r²SCAN gives a (010)-oriented surface of Y₄N₂Te₂Se [C2/m, no. 12] (Y₄N₂Te₂Se-terminated, with Y₄N₂Te₂Se beneath) a surface formation energy of 1.11 J/m².
r²SCAN gives the (210) surface of WFeB [Pnma] (ending in B over W) a surface formation energy of 3.10 J/m².
r2SCAN+rVV10 predicts that a (101̄)-oriented surface of Au₃F₈ [P2₁/c, no. 14] (F-terminated, with AuF₂, F and Au beneath) has a surface formation energy of 0.35 J/m².
r2SCAN+U+rVV10 predicts that a (213̄0)-oriented surface of RbNiBr₃ [P6₃/mmc, no. 194] (terminated by a half layer of Br, with Br (out of RbBr), Rb (out of RbBr), a half layer of Br, 2 Ni, 2 Br, RbBr, RbBr, 2 Br and 2 Ni beneath) has a surface formation energy of 0.25 J/m².